Computed values

formula; space group; method; remark; mean atomic volume [Å3/atom]
LaAu₂; #74; PBEsol; -; 22.9
ZrReSe₄; #12; rVV10; -; 23.4
Ba₃Sr₃SnPb₂Ge₃; #5; r2SCAN; -; 35.0
FeMnNi₃; #44; r2SCAN; doubtful: it relaxed to a cell whose proportions differ from the given one's by over 8%; 11.5
TaNb2MoAs4; P1; HSE06; -; 16.8
Sr₈SnPbO₁₂; #148; optPBE-vdW; -; 16.3
Mo₂AsP₂; #8; HSE06; -; 15.7
CoCu₈; #139; PET-OMat-S (machine-learned potential); -; 11.7
Ti₇Rh; #71; r2SCAN; -; 16.5
La4Ir4Zn3Pd; P2/m; PET-OMAD-S (machine-learned potential); -; 18.7
In3PAs2; Imm2; r2SCAN; -; 27.5
Si₂GeO₆; #21; rigid-ion Morse (force field); -; 14.9
LaAlS₃; #167; B3LYP; -; 21.2
BaAuSbTe₃; #11; HSE06; -; 33.5
Ba₂Ag₂S₂Se; #12; r2SCAN; -; 28.6
Mg₂SeTe; #123; r2SCAN; -; 23.5